Calculated properties

According to HSE06-D3(BJ)//r2SCAN+rVV10, the reaction PH2* + H* → PH* + H2(g) (elimination from an adsorbed fragment; the group's H leaves with the other site's H) at two bonded surface atoms (Ge-PH2 and Ge-H) on otherwise saturated H/Si(110) surface (in-plane supercell area of 1.25 nm²) (remark: not checked against measurements; the path's product lies well above the lowest) has a reaction energy (to the separated products) of 2.16 eV, a reaction energy (to the adsorbed products, before desorption) of 2.10 eV and a desorption energy of the gaseous product of 0.06 eV.
According to r2SCAN+rVV10//rev-vdW-DF2, the reaction Hf(CH3O)(MeCp)2(CH3)* → Hf(MeCp)2(CH3)* + CH3O* on Si-terminated HfSi(210) (axes b < c < a) (remark: this method puts whole depositions too far uphill) has a reaction energy (each species adsorbed separately) of 0.01 eV.
At the RPBE//rev-vdW-DF2 level, the dissociation of Si3H8* into SiH3SiH2* and SiH3* on the Si-terminated Mo3Si(110) slab precovered by CO at 3.0 per nm² (in-plane cell area 1.35 nm²) (remark: not checked against measurements; it may split as it lands; an adsorbate has partly split) shows a reaction energy (each species adsorbed separately) of -1.02 eV.
At the r2SCAN+rVV10//rev-vdW-DF2 level, the reaction Al(CH3CH(CH2)CH3)2Cl* → Al(CH3CH(CH2)CH3)Cl* + CH3CH(CH2)CH3* on Al/Ru-terminated RuAl(110) (remark: this method puts whole depositions too far uphill; the slab's lower magnetic state isn't used) shows a reaction energy (each species adsorbed separately) of -0.34 eV.
At the RPBE//r2SCAN+rVV10 level, the etch step (*Si)2CH2 → the surface without it + CH2(g) (CH2 leaving; once the site has reacted with 1 H2) on monolayer-H-covered 4H-SiC(000-1), one H per top-layer C atom (surface area of 0.98 nm² per cell) (remark: r2SCAN+rVV10 missed its lab check on desorption; on the hexagonally stacked one of this polytype's two terraces) shows a reaction energy (to the separated products) of 3.80 eV.
According to optB88-vdW//rev-vdW-DF2, the AlH3–I bond-breaking step AlH3I* → AlH3* + I* on Al-terminated D023-ZrAl3(110) (remark: this method puts whole depositions too far uphill) has a reaction energy (each species adsorbed separately) of -0.36 eV.
At the RPBE//rev-vdW-DF2 level, the reaction Si3H8* → SiH3SiHSiH3* + H* on Si-terminated tetragonal MoSi2(112) precovered with 2.4 (CH3)3CN per nm² (1.65 nm² cell) (remark: not checked against measurements; the layer rearranges into a higher form than its reference, and a lower one may exist) shows a reaction energy (each species adsorbed separately) of -0.01 eV.
According to optB88-vdW//rev-vdW-DF2, the reaction AlH3(N(CH3)3)* → AlH3* + N(CH3)3* on Al/Cu-terminated η2-CuAl(001) (axes b < c < a) (remark: this method puts whole depositions too far uphill) has a reaction energy (each species adsorbed separately) of 0.11 eV.